In-Ga-O in the amorphous phase (In:Ga at. ratio 3:1), In atom (bonded to 6 O at 2.07 to 2.52 Å), defect-free, quenched sample 7 by r²SCAN (remark: such values missed their lab check, which had only other elements; a learned potential made the glass) => ¹¹⁵In quadrupole coupling C_Q (eQV_zz/h) -165 MHz, EFG asymmetry parameter η 0.78